{"formula": "SnSiGe2", "sg": "R3m", "xc": "GGA-PBE", "remark": "doubtful", "density of states within about 0.2 eV of the Fermi level [states/eV per atom]": 0.045}
{"formula": "Si3CGe2", "sg": "P3m1", "xc": "PW91", "density of states within about 0.2 eV of the Fermi level [states/eV per atom]": 0.124}
{"formula": "B2 nickel monoaluminide", "case": "-2.4% uniaxial strain along [001], other dimensions held", "xc": "WC", "density of states within about 0.2 eV of the Fermi level [states/eV per atom]": 0.413, "mean Fermi velocity [10⁵ m/s]": 7.380}
{"formula": "RuCo2", "sg": "P-3m1", "xc": "GGA-PBEsol", "remark": "not the ground state", "density of states within about 0.2 eV of the Fermi level [states/eV per atom]": 1.435, "mean Fermi velocity [10⁵ m/s]": 3.292, "spin polarisation near the Fermi level [%]": -23.32, "largest spin moment on one atom [μB]": 1.337}
{"formula": "orthorhombic InNi₂ZrCd", "sg": "Cmmm", "case": "+1% uniaxial strain along [001], other dimensions held", "xc": "r²SCAN", "density of states within about 0.2 eV of the Fermi level [states/eV per atom]": 0.567}
{"formula": "rock-salt titanium(IV) carbide", "sg": "Fm-3m", "xc": "LDA", "density of states within about 0.2 eV of the Fermi level [states/eV per atom]": 0.150}
{"formula": "trigonal MoNbN₂", "sg": "P-3m1", "xc": "LAK", "density of states within about 0.2 eV of the Fermi level [states/eV per atom]": 0.378, "mean Fermi velocity [10⁵ m/s]": 6.260}
{"formula": "tetragonal BeCuP", "sg": "P4/nmm", "xc": "GGA-PBEsol", "density of states within about 0.2 eV of the Fermi level [states/eV per atom]": 0.168}